DFT results

* amorphous InGaZnO4 (a-InGaZnO4), In atom (neighbours O at 2.13, 2.13, 2.18, 2.21 and 2.21 Å; H at 2.44 Å; nearest metal Zn at 3.13 Å; 1.96 Å from the defect) at an O vacancy holding one H (charge 0; as H on metal; the missing O was bonded to 3 In and 1 Ga; nearest metals Ga at 1.7 Å, In at 2.0 Å, In at 2.3 Å, In at 2.5 Å and Ga at 3.4 Å): r²SCAN (remark: not checked against measurements; a learned potential made the glass; this method's Ga and In couplings were 30 to 70% too small in two measured radicals; the isotropic part lacks core polarization; this form is never the stable one in HSE06) isotropic ¹¹⁵In hyperfine coupling 293 MHz, principal ¹¹⁵In hyperfine value (smallest in size) 287 MHz, principal ¹¹⁵In hyperfine value (middle in size) 288 MHz, principal ¹¹⁵In hyperfine value (largest in size) 304 MHz